Formula	Symmetry	System	Functional	Remark	Result
2H-aluminum nitride	-	silicon substituting for nitrogen, charge +1, spin 1, about Cs symmetry	DD-PBE0 on HSE06 geometries	-	total spin-up minus spin-down population of the Al atoms 0.46 electrons; total spin-up minus spin-down population of the N atoms 0.58 electrons; total spin-up minus spin-down population of the Si atoms 0.96 electrons
θ-alumina	-	nitrogen substituting for oxygen, charge +2, spin 1/2, on the O site with 3 Al at a mean 1.83 Å, about C1 symmetry	r²SCAN on HSE06 geometries	-	total spin-up minus spin-down population of the Al atoms 0.01 electrons; total spin-up minus spin-down population of the N atoms 0.70 electrons; total spin-up minus spin-down population of the O atoms 0.29 electrons
monoclinic IGZO	P2/m	fluorine in an interstitial position neighboring aluminum substituting for gallium, Ga and Zn ordered in rows, charge 0, spin 1/2, about C1 symmetry	DFT-HSE06	-	total spin-up minus spin-down population of the Al atoms 0.00 electrons; total spin-up minus spin-down population of the F atoms 0.04 electrons; total spin-up minus spin-down population of the Ga atoms -0.01 electrons; total spin-up minus spin-down population of the In atoms 0.00 electrons; total spin-up minus spin-down population of the O atoms 0.97 electrons; total spin-up minus spin-down population of the Zn atoms 0.01 electrons
alpha-quartz silica	P3₂21	carbon substituting for silicon neighboring aluminum substituting for silicon, charge 0, spin 1/2, about C1 symmetry	DFT-HSE06	-	total spin-up minus spin-down population of the Al atoms 0.00 electrons; total spin-up minus spin-down population of the C atoms 0.00 electrons; total spin-up minus spin-down population of the O atoms 1.00 electrons; total spin-up minus spin-down population of the Si atoms 0.00 electrons
diamond cubic silicon	Fd-3m	silicon vacancy neighboring a substitutional aluminum dopant, charge -2, spin 1/2, about C2h symmetry	DD-PBE0 on HSE06 geometries	-	total spin-up minus spin-down population of the Al atoms 0.03 electrons; total spin-up minus spin-down population of the Si atoms 0.97 electrons
Si2N2O	Cmc21	Al on Si's site next to a vacancy of N, charge +1, spin 1/2, about C1 symmetry	DFT-HSE06	this charge is never the stable one; not fully relaxed	total spin-up minus spin-down population of the Al atoms 0.02 electrons; total spin-up minus spin-down population of the N atoms 0.24 electrons; total spin-up minus spin-down population of the O atoms 0.09 electrons; total spin-up minus spin-down population of the Si atoms 0.66 electrons